Calculated properties

[LAK on r²SCAN geometries] amorphous In-Ga oxide (In:Ga = 2:1), In atom (neighbours O at 2.10, 2.11, 2.17, 2.43, 2.44 and 2.55 Å; H at 1.96 Å; nearest metal Ga at 3.20 Å; 1.96 Å from the defect) at interstitial H (charge -1; as H on metal; nearest metals In at 2.0 Å, In at 2.0 Å, Ga at 3.0 Å, Ga at 3.2 Å and In at 3.5 Å) (remark: such values missed their lab check, which had only other elements; a learned potential made the glass; usually not the lowest form at this charge; includes a lasting rearrangement of the glass; the sign means little, as η is near 1): ¹¹⁵In quadrupole coupling C_Q (eQV_zz/h) = -224 MHz, asymmetry η_Q of the quadrupole coupling tensor = 0.91
[HSE06] BN (F-43m), Ar migration by the interstitial mechanism, path: the lowest for long-range travel, charge 0 (remark: a rival form or path lies close; not checked against measurements): activation volume for migration (positive when the barrier increases with pressure) = 0.8 Å³, dE_m/dε for in-plane biaxial strain, (001) plane (ε > 0 in tension, min. over orientations) = -158 meV/%, rate of change of the diffusion barrier with equibiaxial tensile strain in the (001) plane, highest value over orientations = 31 meV/%, min. dE_m/dε over orientations (uniaxial stress ∥ [110], tensile ε > 0) = -197 meV/%, maximum strain derivative of the migration barrier over orientations, uniaxial stress along [110] (tensile strain positive) = 228 meV/%
[RPBE//rev-vdW-DF2] HCOOH adsorbed on Ir(211) precovered with 1.6 hfac per nm², 1.82 nm² cell, hfac: hexafluoroacetylacetonate (remark: the same calculation in rev-vdW-DF2 missed its lab check on clean surfaces; the clean surface's cell may differ in width): ΔΔE_ads vs. clean surface (positive = weaker binding) = -0.18 eV
[LAK on r²SCAN geometries] a-InZnO (In:Zn = 2:1), undefected (remark: such values missed their lab check, which had only other elements; a learned potential made the glass): per-sample mean magnitude of the ¹¹⁵In nuclear quadrupole coupling constant C_Q, averaged across 8 quenched samples = 195 MHz, smallest site-averaged ¹¹⁵In C_Q magnitude among 8 quenched models = 183 MHz, largest site-averaged ¹¹⁵In C_Q magnitude among 8 quenched models = 219 MHz, 1σ spread in mean magnitude of C_Q for ¹¹⁵In between 8 independently quenched samples = 12 MHz
[HSE06 ΔSCF on r²SCAN geometries] hexagonal La2O3, substitutional yttrium on the lanthanum site adjacent to substitutional zirconium on the lanthanum site, charge -1, atom: Zr with 5 O at 2.08 to 2.16 Å, part of the defect (remark: such values missed their lab check, which had only other elements): Zr 3d BE shift referenced to the zirconium-on-lanthanum defect with charge +1 = -2.02 eV
[binary-encounter-Bethe (BEB) theory on G0W0 levels//ωB97X-D3(BJ)] gaseous GaMe(OEt), name: ethoxo(methyl)gallium (remark: not checked against measurements): electron energy at the ionization cross section maximum = 76 eV
[a collision-limit estimate on PBE0-D3(BJ)] gas-phase reaction [Sc(SiH3)3]2 → 2 Sc(SiH3)3 (remark: not checked against measurements): upper bound on log10(k∞/s⁻¹) at 200 °C = -18.8, upper bound on log10(k∞/s⁻¹) at 300 °C = -11.7, upper bound on log10(k∞/s⁻¹) at 400 °C = -6.8
[ωB97M-V/SMD//B3LYP-D4] the aqueous oxidation of the Si-Si bond of SiHF2-SiH3 (a cluster model of silicon) by ClO⁻, 3 further explicit waters, etchant at 1 mol/L, an alternative to the lowest path found, multistep oxidation (remark: this method missed its lab check; rough, as a constrained structure stands in for a saddle; only the oxidant's O transfer was searched, and its Cl transfer may be much faster): ΔG‡ at 25 °C (maximum rise in G from the reactants or any prior minimum) = 49.7 kJ/mol
[DLPNO-CCSD(T)/CBS//B3LYP-D4 plus ωB97M-V/SMD solvation] the aqueous cleavage of the Si-N bond of Si(NH2)F2-NHSiH3 (a cluster model of silicon nitride) by HO2⁻ (keeping its O-O bond), 3 further explicit waters, etchant at 1 mol/L, associative path (remark: this method missed its lab check; the change with temperature is unreliable; ωB97M-V's Si-N barriers are far below those from measured etch rates): log10 of the Eyring rate constant per bond (s⁻¹) at 80 °C and 1 M etchant = 6.2
[ωB97M-V/SMD//B3LYP-D4 with 12 explicit outer waters and a learned potential's vibrations] aqueous conversion of [Hf(C4H3O5)(OH)(H2O)3] (capped octahedral, singlet, ligand bound by 1 alcohol O and 2 carboxyl O) to [Hf(C4H4O5)(OH)2(H2O)3] (dodecahedral, singlet, ligand bound by 1 alcohol OH and 2 carboxyl O, protonated at coordinated alcohol O), balanced by liquid water; ligand, in any protonation state: L-malate (remark: not checked against measurements; unsure by about 10 kJ/mol): standard Gibbs free energy change at 25 °C = 23.0 kJ/mol
[PBEsol] O-substituted wurtzite Al0.75Sc0.25N (anion-site fraction 6.25%) with compensating cation vacancies (cation-site fraction 2.08%), (0001) layer under equibiaxial strain of -3%, one Al35Sc12N45O3 special quasi-random cell, domain-wall-free polarity inversion through the h-BN-like layered structure (remark: the same calculation in r2SCAN+rVV10 missed its lab check; real films switch at far lower fields): intrinsic E_c from the steepest slope of the path (forward) = 37.1 MV/cm, intrinsic coercive field from the maximum slope of the switching path, backward = 37.1 MV/cm
[PBEsol] bare Mo(110) surface, band of the C-H stretch of CH3 bonded to Mo and Si (the higher in wavenumber of 2 such; 2 modes per cell) at the reacting site after the step SiMe3(NMe2) → SiMe3* + NMe2*, in-plane cell area of 1.1 nm² (remark: not checked against measurements; the product may have lower forms): absolute IR intensity A per cell (E-field perpendicular to the surface) = 5.0 km/mol